Calculated properties

[r²SCAN] YMgPd4Zn2 (R-3m): plasma frequency = 5.81 eV, rms electron group velocity at EF = 6.95 ×10⁵ m/s, figure of merit ρ0λ = 10.7 ×10⁻¹⁶ Ω m², lowest Drude plasma frequency = 4.44 eV, ωp,max = 6.39 eV, ρλ product along the best axis = 9.05 ×10⁻¹⁶ Ω m²
[r²SCAN] MnPd7Te2 (I4/mmm): N_3d(EF) of Mn in states/(eV·Mn atom) = 0.15, N_4d(EF) of Pd in states/(eV·Pd atom) = 0.42, N_5s(EF) of Te in states/(eV·Te atom) = 0.028, N_5p(EF) of Te in states/(eV·Te atom) = 0.74
[r²SCAN] TiVPd14 (P4/mmm): ρλ figure of merit along the worst transport axis = 14.0 ×10⁻¹⁶ Ω m², transport spin polarization Pt = -4 %
[r²SCAN] YScZnGa (F-43m): real part of the dielectric function at 633 nm = 1.6, imaginary permittivity ε″ at 633 nm = 25